DFT results

* (11$\bar{2}$0) C2 Ge1 Mo1 surface (P3m1, no. 156), d$_{slab}$ = 6.4 Å: GGA-PBEsol workfunction 4.7 eV
* SnSi3CGe3 (Cm), (010) surface, 5.7 Å film: GGA-PBEsol workfunction 4.8 eV